Simulation summary

Crystal, Space group, System, Functional, Remark, Result
Ni7Pt, "P4/mmm, No. 123", -, SevenNet-0 (machine-learned potential), -, volume 11 A^3/atom
Hf2MoPb, "P4/mmm, No. 123", -, DFT-PBEsol, -, lowest zone-center optical phonon frequency (negative if imaginary) 85.38 1/cm
CsRbNbCl4Br2, I-4m2, -1.5% uniaxial strain along [001], DFT-r2SCAN, -, average transverse strain 0.517 %
CoPtIr2Ge2Si6, "Pm, No. 6", "-3% biaxial strain parallel to (001), zero out-of-plane strain", DFT-HSE06, -, calculated electronic band gap 0.0 eV
AlB4N5, I-4m2, "-1.5% biaxial strain in the (100) plane, other dimensions held", HSE06+BSE, -, E_b (lowest direct exciton) 0.381 eV; refractive index n at 589 nm with electron-hole interaction 2.142
MgSbSe3, "R-3, No. 148", -, TM, doubtful: it includes the strain energy of another functional's geometry, formation energy per atom -0.5 eV per atom
PtAg3, "Pm-3m, No. 221", applied [001]–[110] shear of +1.2%, DFT-HSE06, -, electronic density of states near the Fermi level (within about 0.2 eV) 0.248 states/eV per atom; mean carrier speed at the Fermi energy 11.47 10⁵ m/s
W2Ru7Ir, "P3m1, No. 156", -, BLYP, doubtful: it includes the strain energy of another functional's geometry, formation energy per atom 0.1 eV per atom